First-principles data

Q: What does DFT (r2SCAN) give for LiNaNb2S6 in Pmm2, no. 25?
A: The electron effective mass m* is 0.30 m0.

Task: estimate the DFT-PBEsol result for SrNiTeO6 in P312, no. 149.
Answer: electron effective mass m* 2.04 m0

Q: What does r2SCAN-L give for SrGeP2 in I-42d, no. 122?
A: The electron effective mass m* is 0.42 m0.

Q: What does r2SCAN+D3(BJ) give for CsSnCl3 in Pnma?
A: The electron effective mass m* is 0.86 m0.

Q: What does DFT (LDA) give for NaLi2Au3C6 in R32, no. 155?
A: The electron effective mass m* is 0.21 m0.

Task: estimate the MS1 result for KYSSe in R3m, no. 160.
Answer: electron effective mass m* 0.59 m0

Task: estimate the DFT (LDA) result for CsInS2 in R-3m, no. 166.
Answer: electron effective mass m* 0.20 m0

Task: estimate the HISS result for RbNaH2I4 in I222, no. 23.
Answer: electron effective mass m* 0.33 m0

Task: estimate the SCAN+rVV10 result for Ir2O3 in R-3c.
Answer: electron effective mass m* 2.87 m0

Q: What does AM05 give for SrAl2Se4 in P4/nbm?
A: The electron effective mass m* is 0.40 m0.

Q: What does PBEsol+D3(BJ) give for InAl4Sb2P3 in Cm?
A: The electron effective mass m* is 0.34 m0.

Q: What does HISS+SOC give for Zn2Ge2P3Sb in C2, no. 5?
A: The electron effective mass m* is 0.21 m0.

Task: estimate the hybrid DFT (HSE06) result for CdSc2SeTe3 in P1, no. 1 (remark: doubtful).
Answer: electron effective mass m* 0.56 m0

Q: What does hybrid DFT (HSE06) give for Cu2InGaTe4 in I-42m, no. 121?
A: The electron effective mass m* is 0.08 m0.

Q: What does vdW-DF2 give for BaSrPb2Br8 in P-1, no. 2 (remark: doubtful)?
A: The electron effective mass m* is 0.63 m0.

Q: What does DFT (LDA) give for YNbO4 in P2/c, no. 13?
A: The electron effective mass m* is 1.81 m0.